Calculations on the band of the rock of SnH3 bonded to Ge (2 modes per cell) at the reacting site after the step SnH4(g) → SnH3* + H* (at the two atoms of one dimer (bare Ge and bare Ge)) on otherwise H-terminated Si(001)-2×1 (2.4 nm² cell) with DFT-PBEsol (remark: not checked against measurements; the product may have lower forms; rough, from few k-points) yield a total in-plane IR intensity per cell (both components added) of 4.3 km/mol.
With DFT-PBEsol, we obtain for the band of the antisymmetric N-H stretch of NH2 bonded to Si (4 modes per cell) at the reacting site after the step N-H* + HfCl4 → N-HfCl3* + HCl on α-cristobalite SiO2(101) with 4.9 NH2 per nm² (1.6 nm² cell) (remark: not checked against measurements; one of several forms of this termination; the product may have lower forms; rough, from few k-points) a total in-plane IR intensity per cell (both components added) of 240 km/mol.
Calculations on the band of the Mo-N stretch of N bonded to Mo and Si (mixed with the twist of NH2 bonded to two Si; Si-N stretch of N bonded to Mo and Si; one mode per cell) at the reacting site before the step N-MoF5* + NH3 → N-MoF4(NH2)* + HF (earlier: MoF6 binds at N-H and loses F as HF; one surface proton had also moved) on β-Si3N4(0001) with 6.0 NH2 and 6.0 NH per nm² (1.5 nm² cell) with rev-vdW-DF2 (remark: not checked against measurements) yield an IR intensity per cell with the field normal to the surface of 210 km/mol.